| Compound | Symmetry | Case | Theory | Remark | Result |
|---|---|---|---|---|---|
| reactant complex of the gas-phase ligand exchange Rh(Me-amd)(CO)2 + AlCl3 → RhCl(CO)2 + Al(Me-amd)Cl2 | - | singlet; Me-amd: N,N'-dimethylacetamidinate | ωB97M-V//ωB97X-D3(BJ) | not checked against measurements | enthalpy at 298 K relative to the separated reactants -179.2 kJ/mol |
| gaseous Pt(CO)2(NCMe) | - | name: (acetonitrile)dicarbonylplatinum | binary-encounter-Bethe (BEB) theory on G0W0 levels//ωB97X-D3(BJ) | not checked against measurements | peak total electron-impact ionization cross section 19.4 Å²; electron energy at the peak of the ionization cross section 82 eV |
| bare iridium (111) substrate | - | band of the bend of IrH bonded to 9 Ir (mixed with the skeletal bend at CH bonded to two C and Ir; the lower in wavenumber of 2 such; one mode per cell) at the reacting site before the step C5H5* + H* → CpH (earlier: CpH dissociates at a bond to H), slab model with a cell area of 1.0 nm² | PBEsol | not checked against measurements | infrared intensity (per cell, field normal to the surface) 0.0 km/mol |
| a-Al₂O₃/β-Ga₂O₃(-201) | - | interstitial H (charge +1; 0.5 Å into the amorphous Al2O3 from the interface; nearest its centre are H at 0.0 Å, O at 1.0 Å and O at 2.3 Å) in a stack | PBEsol on HSE06 geometries | atoms' shifts narrowly missed their lab check; one small model of the interface; the glass has partly ordered | initial-state O 1s binding-energy shift caused by the defect (one atom 1.0 Å from the defect's centre) 2.52 eV; initial-state O 1s binding-energy shift caused by the defect (one atom 2.3 Å from the defect's centre) 0.35 eV; initial-state O 1s binding-energy shift caused by the defect (one atom 2.4 Å from the defect's centre, the 3rd highest in value of 3 sorts there) 0.27 eV; initial-state O 1s binding-energy shift caused by the defect (one atom 2.4 Å from the defect's centre, the 2nd highest in value of 3 sorts there) 0.43 eV; initial-state O 1s binding-energy shift caused by the defect (one atom 2.4 Å from the defect's centre, the highest in value of 3 sorts there) 0.52 eV; initial-state Al 2p binding-energy shift caused by the defect (one atom 2.4 Å from the defect's centre, the 3rd highest in value of 3 sorts there) 0.62 eV |
| beta-Ga2O3 | C2/m | Mg on Ga's site next to Sn on Ga's site, charge +1, spin 1/2, on the Ga site with 6 O at a mean 2.00 Å and the Ga site with 6 O at a mean 2.00 Å, about C1 symmetry | HSE06 | - | net spin on all the Ga atoms -0.01 electrons; net spin on all the Mg atoms 0.00 electrons; net spin on all the O atoms 1.02 electrons; net spin on all the Sn atoms 0.00 electrons |
| short-circuited TaC(111)/wz-ZnO(0001)/TaC(111) heterostructure with each electrode terminated by its C plane | - | MFM stack with abrupt interfaces, single-domain FE of 8 cation layers, rock-salt-phase TaC strained to the FE lattice | PBEsol on r2SCAN+rVV10 geometries | the same calculation in HSE06 missed its lab check; carriers spilled into the film in r2SCAN+rVV10, so barriers and fields reflect a pinned band edge, not the interface | electron barrier (interface that the polarization points away from) -1.22 eV; electron barrier (interface that the polarization points toward) 0.25 eV; hole barrier (interface that the polarization points away from) 1.92 eV; hole barrier (interface that the polarization points toward) 0.45 eV |
| gaseous FeCpEt(CO)2 | - | name: dicarbonyl(cyclopentadienyl)(ethyl)iron | ωB97M-V//ωB97X-D3(BJ) | not checked against measurements | vertical ionization energy 7.52 eV; adiabatic ionization energy 7.17 eV; anion vertical detachment energy 0.82 eV |
| monoclinic HfO₂ | P2₁/c | nearest-neighbor Mg_Hf–Ta_Hf pair, charge 0, spin 1/2, about C1 symmetry, nucleus: O with 3 Hf at 2.03 to 2.15 Å, 2.81 Å from the atom with the most spin | DD-PBE0 on HSE06 geometries | this charge is never the stable one | isotropic ¹⁷O hyperfine coupling a -6.48 MHz; axial ¹⁷O hyperfine coupling b (A∥ = a + 2b) -6.98 MHz; quadrupole coupling eQVzz/h of ¹⁷O -1.11 MHz; net spin on the atom (in its Voronoi cell) 0.039 electrons |